DFT results

compound; space group; case; theory; result
h-TiAl2; -; -; r2SCAN+rVV10; formation energy from the elements -0.47 eV per atom
BiNi2O4; Fd-3m; -; DFT-r2SCAN; "mass per unit volume 7.76 g cm⁻³; ΔE vs. competing phases 87 meV per atom; cohesive energy 4.38 eV per atom; Fermi-level density of states 0.31 per eV per atom"
Mg3Rh3Ga; I4mm; -; DFT-r2SCAN; "mass per unit volume 7.02 g cm⁻³; ΔE vs. competing phases 27 meV per atom; cohesive energy 4.04 eV per atom; Fermi-level density of states 0.26 per eV per atom"
Ti2Cr3Si; P6_3/mmc; (11-20)-oriented surface, spin polarisation off; DFT-r2SCAN; E_surf 2.73 J/m2